Within DD-RSH-CAM, a Cu vacancy (VCu) in rhombohedral Zn3Cu6As4S12 (space group R3, No. 146) (Wyck. 9b, frac. coords. 0.04 0.59 0) is found to have an acceptor ionization energy (0/−1) of 0.39 eV and a (0/−1) thermodynamic transition level below the conduction band edge of 1.56 eV.
Within r²SCAN+rVV10, the (1 3 1) face of orthorhombic Cu2CsBr3 (space group Cmcm, No. 63) (top layer Cu, then Br, from the bulk band edges) is found to have an IP of 4.73 eV.
Within r²SCAN, the (0 0 1) face of monoclinic LaCF (space group C2/m, No. 12) (top layer F, then La) is found to have a γ_surf of 0.44 J/m².
Interstitial Te (Te_i) in monoclinic MgCa5Te6 (space group C2/m, No. 12) (at the chemical potential limit most favorable to the defect) was studied in r²SCAN+rVV10 with HSE06 band edges (remark: further charges may be stable), where its defect formation energy of the +2 charge state for EF at the valence band edge equals 1.39 eV, its defect formation energy of the +1 charge state for EF at the valence band edge equals 1.80 eV, its defect formation energy of the 0 charge state for EF at the valence band edge equals 2.28 eV and its defect formation energy of the -2 charge state for EF at the valence band edge equals 6.92 eV.